Calculated properties

Q: What does HSE06 give for interstitial C near the interface of SiO2 on 4H-SiC(1-100) (0.9 Å into the 4H-SiC from interface 1, bonded to 3 C at charge +2, bonded to 3 C + 1 Si at charge -4) (remark: one site in one model)?
A: The net spin magnetic moment in charge state +2 is 0.00 μB, the C–C bond length, the shortest bond of the C atom, in charge state +2 is 1.466 angstrom and the atomic charge of C in the intrinsic atomic orbital basis, charge state +2 is 0.18 e.

Task: estimate the HSEsol result for an In vacancy (V_In) in InGaZnO4 [P2/m] (cation-ordered cell, minimum-energy defect configuration for every charge state) (remark: a doubtful state; the supercell may bias an open shell's anisotropy; not checked against measurements).
Answer: formation energy sensitivity to equibiaxial tensile strain in the (001) plane for the defect with charge 0, ∂E_form/∂ε 62 meV/% and formation energy change per unit tensile strain under [100] uniaxial stress, defect charge 0 21 meV/%

Q: What does scalar-relativistic CCSD(T) give for a single gas-phase pair of neutral Kr and Xe atoms (pair energy minus the sum of the isolated-atom energies, lowest state found) (remark: the same calculation in r2SCAN missed its lab check on noble gases' repulsion below 80 eV)?
A: The energy relative to the separated atoms at R = 1.1 Å is 181.4 eV, the energy relative to the separated atoms at R = 1.2 Å is 128.9 eV, the energy relative to the separated atoms at R = 1.3 Å is 92.32 eV, the energy relative to the separated atoms at R = 1.4 Å is 66.69 eV, the energy relative to the separated atoms at R = 1.5 Å is 49.04 eV and the energy relative to the separated atoms at R = 1.6 Å is 36.83 eV.

Task: estimate the optB88-vdW//r2SCAN+rVV10 result for the reaction [C5H7O2]* + HfCp2Me2 → Me* + [C5H7O2]Hf(C5H5)2Me (HfCp2Me2 = bis(cyclopentadienyl)dimethylhafnium) at a full inhibitor layer of acetylacetone (enol) (bound by Hacac + NH2* → C5H7O2* + NH3; 3.4 per nm²) on amorphous Si3N4 film surface with NH2 and NH site densities of 4.3 and 4.3 nm⁻², respectively (simulation cell cross-section 1.16 nm²) (remark: not checked against measurements; from a constrained structure, not a true saddle; its edge-sharing tetrahedra may be unusually reactive; one patch of a glass that a learned potential made; the slab has a lower form).
Answer: transition-state energy relative to the separated reactants 4.27 eV and surface reaction barrier starting from the adsorbed state 5.19 eV

Q: What does optB88-vdW//r2SCAN+rVV10 give for the reaction [C4H7O]* + MoOCl4 → Cl* + [C4H7O]MoOCl3* at a full inhibitor layer of butanal (bound by butanal → C4H7O* + ½ H2; 4.0 per nm²) on bare W(110) (1.48 nm² cell) (remark: not checked against measurements)?
A: The ΔE, separated reactants → adsorbed products is -1.55 eV.

Q: What does PBEsol on HSE06 geometries give for a Si dangling bond (backed by two Si and one O) (charge +1; 0.9 Å into the Si from the Si/SiO2 interface at the channel's upper face; nearest its centre are Si at 0.0 Å, O at 1.6 Å and Si at 2.3 Å) in a stack of HfO2/SiO2/Si(001) structure with nitridation of the SiO2 layer (remark: atoms' shifts narrowly missed their lab check; one small model of the interface)?
A: The initial-state O 1s XPS shift produced by the defect at a single atomic site 4.2 Å from its center is 0.05 eV.

Task: estimate the optB88-vdW//rev-vdW-DF2 result for cod adsorbed on Pt(111) (cod: 1,5-cyclooctadiene) (remark: the same calculation in rev-vdW-DF2 missed its lab check).
Answer: adsorption energy E_ads (negative = bound) -2.14 eV and formation energy ΔE_f with respect to gaseous CH4 and H2 5.98 eV

Task: estimate the PBE0-D3(BJ) result for gaseous SnH2I2.
Answer: dipole moment 1.67 D, highest occupied molecular orbital eigenvalue, ε_HOMO -7.70 eV, theoretical E_gap (HOMO-LUMO) 5.56 eV, zero-point vibrational energy (ZPVE) 39.1 kJ mol⁻¹, standard-state entropy at 298 K 350 J/(mol K) and harmonic wavenumber of the most intense infrared absorption 603 cm-1

Q: What does PBEsol give for the Σ33 (714)[11-2] CSL symmetric tilt grain boundary in Cu (fcc) (remark: the same calculation in r2SCAN missed its lab check)?
A: The grain boundary formation energy is 0.942 J/m2.

Task: estimate the HSE06 result for a C–C defect pair (C_O–C_O) in monoclinic HfO2 [P2_1/c] (charge -1, spin 1/2, on the O site with 4 Hf at a mean 2.20 Å and the O site with 3 Hf at a mean 2.08 Å, about C1 symmetry, nucleus: C with 1 C at 1.47 Å and 4 Hf at 2.12 to 2.35 Å, part of the defect, 1.47 Å from the atom with the most spin).
Answer: ¹³C isotropic hyperfine parameter a_iso -1.90 MHz, ¹³C anisotropic hyperfine parameter b (A∥ = a + 2b) 17.3 MHz, spin density integrated over the atom's Voronoi cell 0.207 electrons, integrated s spin density inside the atomic PAW sphere 0.003 electrons and integrated p spin density inside the atomic PAW sphere 0.085 electrons

Q: What does r2SCAN-D4//ωB97X-D3(BJ) give for the gas-phase dissociative ionization e⁻ + Zr(NMe2)2(OH) → Zr(NMe2)2 + OH⁺ + 2 e⁻ (remark: not checked against measurements; a ground state's spin is unsure)?
A: The thermochemical reaction threshold ΔE(0 K) is 18.51 eV.

Q: What does r2SCAN+rVV10 give for a Ga atom (bonded to 3 C, and to Si and Ti of the surface) of intact adsorbed GaMe3 on clean C54 TiSi2(001) surface (coverage = 0.64/nm2) (remark: the thin slab distorts; the surface is metastable, as it has a lower form; at best metastable, as a reacted form is lower)?
A: The min. Ga-C bond distance is 1.99 angstrom, the longest Ga–C bond length is 2.05 angstrom, the d(Ga–Si_surf) is 2.46 angstrom, the d(Ga–Ti_surf) is 3.10 angstrom and the height h above the top non-H atom of the adsorbate-free slab is 2.2 angstrom.

Task: estimate the HSE06-D3(BJ)//r2SCAN+rVV10 result for the reaction O-H* + SnCl4 → O-SnCl3* + HCl on amorphous Al2O3 with 7.2 OH per 100 Å² of surface (simulation cell cross-section 1.11 nm²) (remark: r2SCAN+rVV10 missed its lab check on barriers; one patch of a glass that a learned potential made; other bonds change too; the products lie above the transition state; the slab has a lower form).
Answer: surface reaction barrier starting from the adsorbed state 0.59 eV and transition-state energy relative to the separated reactants -1.06 eV

Q: What does TASK on r2SCAN geometries give for InGaZnO4:W (R3m, 11.1% substitution on the Ga site, [W] = 1.4×10²¹ cm⁻³) (Ga/Zn layer-ordered crystal, periodic neutral dopants on C_s sites, pristine r2SCAN cell, no SOC) (remark: not checked against measurements; another form is close in energy, and other methods may prefer it)?
A: The mean energy of the second-lowest majority-spin W d level in the conduction band (above the valence band edge) is 4.10 eV, the bottom of the second-lowest majority-spin W d level in the conduction band (above the valence band edge) is 4.02 eV, the top of the second-lowest majority-spin W d level in the conduction band (above the valence band edge) is 4.16 eV, the filling of the second-lowest majority-spin W d level in the conduction band is 0.0 % and the share on W of the second-lowest majority-spin W d level in the conduction band is 67 %.

Task: estimate the r²SCAN result for a Ga atom (neighbours O at 1.84, 1.85, 1.90 and 2.28 Å; nearest metal Ga at 2.96 Å; 2.5 Å from the defect) with the most spin in its sphere at an O vacancy (charge +1; the missing O was bonded to 2 Ga and 1 Zn; nearest metals Ga at 1.7 Å, Ga at 2.5 Å, Zn at 2.8 Å, Ga at 3.4 Å and Ga at 3.6 Å) in amorphous Ga-Zn oxide (Ga:Zn = 5:1) (remark: a learned potential made the glass; it may ionize in a larger cell; this form is never the stable one in HSE06).
Answer: local s spin magnetization inside the PAW sphere 0.081 electrons, p component of the local spin magnetization in the PAW sphere 0.059 electrons and d-orbital spin population in the atom's PAW sphere 0.006 electrons

Q: What does r2SCAN ΔSCF on r2SCAN+rVV10 geometries give for a Ta atom (in Cl3HTa; bonded to H and 3 Cl, and to 2 O of the surface) of the adsorbed product of the step O-TaCl4* + SiH4 → O-TaHCl3* + SiH3Cl (earlier: TaCl5 binds at O-H and loses Cl as HCl) on silanol-terminated SiO2 (α-cristobalite, (101) face) with 4.9 single ≡Si–OH sites per nm² (coverage = 0.61/nm2) (remark: not checked against measurements; the product may have lower forms; less sure for a transition metal in a compound)?
A: The Ta 4f7/2 binding energy shift relative to Ta bonded to 5 Cl in gas-phase TaCl5 is -1.19 eV, the initial-state part of BE(Ta 4f7/2) − BE(4f7/2 of Ta bonded to 5 Cl in TaCl5 gas) is -0.59 eV and the core-hole screening part of the Ta 4f7/2 CLS relative to Ta coordinated to 5 Cl in an isolated TaCl5 molecule is -0.60 eV.